First-principles data

Cu (copper) (Fm$\bar{3}$m), B_i-N_i defect pair, 108-site supercell, pair separation 3.85 Å, 1 common host neighbor, B coordinated by 6 Cu and N by 6 Cu by r2SCAN meta-GGA (remark: not checked against measurements; the lone B has another site of nearly the same energy) => binding energy (positive if they attract) 0.161 eV